| crystal | symmetry | system | theory | ionization energy [eV] |
|---|---|---|---|---|
| MnZrF6·5H2O | C2 | (0 0 1) facet | r2SCAN+U+rVV10 | 5.78 |
| As1 F2 O1 Rb1 | P2_12_12_1 | (1 0 0) facet | r2SCAN meta-GGA | 5.38 |